According to HSE06 at r2SCAN's lattice, C on Si's site next to Ga on Si's site in alpha-quartz SiO2 (P3221) (charge -1, C1 symmetry, local vibrational mode: the 2nd highest of 5, in a phonon gap) (remark: its lab check passed, but had no case like this) has a harmonic frequency of 1014 cm-1.

According to PBEsol + defect scattering theory, Zn on Al's site in Al3Sc (Pm-3m) (remark: not checked against measurements) has a residual resistivity increase per at.% of defects, dilute limit of 1.16 μΩ cm per at.%.

According to r²SCAN, a random hcp Ru0.667W0.333 alloy has an average Bader charge on Ru of -0.30 e and an average Bader charge on W of 0.60 e.

According to r2SCAN-D4//PBE0-D3(BJ), the gas-phase reaction HiPr-amd → CH3CH(CH3)NHC(CH3)N + CH3CHCH3 (HiPr-amd: N,N'-diisopropylacetamidine) (remark: not checked against measurements) has a ΔH$_{rxn}$ at 298 K of 285.9 kJ mol⁻¹.

At the transition-state theory on rev-vdW-DF2//r2SCAN+rVV10 level, the reaction N-H* + HfCp(NMe2)3 → N-Hf(C5H5)(NMe2)2* + HNMe2 (HfCp(NMe2)3 = (cyclopentadienyl)tris(dimethylamido)hafnium) on amorphous Si$_2$N$_2$O surface terminated with 1.7 NH$_2$, 3.4 OH and 3.4 NH groups per nm² (1.18 nm² surface unit cell, gas-phase pressure of 10 Pa) (remark: this method missed its lab check on sticking probabilities; a lower path may exist; its edge-sharing tetrahedra may be unusually reactive; one patch of a glass that a learned potential made; the slab has a lower form; with estimated vibrations) shows a log10 of the site-normalized net reaction rate in s⁻¹ at 150 °C, with competing channels neglected of -0.8, a log10 of the site-normalized net reaction rate in s⁻¹ at 250 °C, with competing channels neglected of -1.2, a log10 of the site-normalized net reaction rate in s⁻¹ at 350 °C, with competing channels neglected of -1.5 and a log10 of the site-normalized net reaction rate in s⁻¹ at 450 °C, with competing channels neglected of -1.7.

According to r2SCAN+rVV10//rev-vdW-DF2, cyclo[C(CH$_2$CH$_3$)CH$_2$CH$_2$CH$_2$CH$_2$]_ads → cyclo[C(CH$_2$CH$_3$)CH$_2$CH$_2$CH$_2$CH]_ads + H_ads at the Ni/Si-terminated NiSi(111) surface (remark: not checked against measurements) has a ΔE of reaction with adsorbates at infinite separation of -0.50 eV.

According to r2SCAN on r2SCAN+rVV10 geometries, a surface Ti atom (bonded to 8 Si, and to O of the adsorbate; level with the adsorbate-free surface's top heavy atom) beside intact adsorbed iPrOH on TiSi$_2$(001) (Strukturbericht C54, clean surface) (surface coverage 0.64 nm⁻²) (remark: the thin slab distorts; the surface is metastable, as it has a lower form) has a ground-state q$_{Bader}$(Ti) of 1.34 e and a Bader charge on Ti in the core-hole state, including the charge of the hole of 0.94 e.

According to optB88-vdW//rev-vdW-DF2, an adlayer of CH2CHCH2 on Co/Si-terminated CoSi2(110) (1.21 nm² cell) (remark: not checked against measurements) has a mean reaction energy per adsorbate for forming the adlayer from CH$_4$(g) and H$_2$(g), at 0.8 nm⁻² of 2.17 eV, a mean reaction energy per adsorbate for forming the adlayer from CH$_4$(g) and H$_2$(g), at 1.6 nm⁻² of 2.14 eV, a mean reaction energy per adsorbate for forming the adlayer from CH$_4$(g) and H$_2$(g), at 2.5 nm⁻² of 2.22 eV, a mean reaction energy per adsorbate for forming the adlayer from CH$_4$(g) and H$_2$(g), at 3.3 nm⁻² of 2.25 eV, a mean reaction energy per adsorbate for forming the adlayer from CH$_4$(g) and H$_2$(g), at 4.9 nm⁻² of 2.64 eV and a mean reaction energy per adsorbate for forming the adlayer from CH$_4$(g) and H$_2$(g), at 6.6 nm⁻² of 2.98 eV.

According to r²SCAN, the metal atom (of those within 4 Å) whose 1s level changes most at an O vacancy (charge +2) in amorphous indium gallium zinc oxide with an atomic ratio of In:Ga:Zn = 1:2:1 (remark: such values missed their lab check, which had only other elements; a learned potential made the glass; some sites include a lasting rearrangement of the glass) has a ¹¹⁵In C_Q magnitude (mean of 4 In sites) of 224 MHz, a smallest absolute ¹¹⁵In quadrupole coupling constant C_Q among 4 sites where the atom is In of 156 MHz, a magnitude of the ¹¹⁵In NQCC C_Q, highest of 4 In-occupied sites of 314 MHz and a 1σ scatter of absolute ¹¹⁵In C_Q values over 4 sites occupied by In of 67 MHz.

At the PBEsol on r2SCAN geometries level, interstitial Ge in TaC (Fm-3m) (remark: not checked against measurements; it pushes an atom of C off its site) shows a solution energy of Ge relative to bulk Ge of 8.94 eV.

At the HISS level, V_O near the a-HfO$_2$/a-Al$_2$O$_3$ interface (0.9 Å into the amorphous Al2O3 from interface 1, total charge 0, reaction: the O vacancy + H2 → 2 H on its cations) (remark: one path at one site in one model; the products have a lower arrangement; not checked against measurements) shows a final-state energy relative to the isolated neutral site and gas-phase H$_2$ of -0.51 eV.

According to HSE06, a Si vacancy near the interface of SiO2 on the polar faces of 4H-SiC (6.4 Å into the 4H-SiC from interface 2, the C face, (000-1), of 4H-SiC against SiO2, at a site bonded to 4 C) (remark: one site in one model; this method missed its lab check) has a Franck–Condon level for -2 → -3 above the valence band top of 4H-SiC of 3.05 eV, a relaxation energy after the vertical transition from charge -2 to -3 of 0.35 eV, a Franck–Condon level for -3 → -2 above the valence band top of 4H-SiC of 2.37 eV, a relaxation energy after the vertical transition from charge -3 to -2 of 0.33 eV and a ΔQ between the relaxed geometries of charge states -2 and -3 of 0.8 amu^½ Å.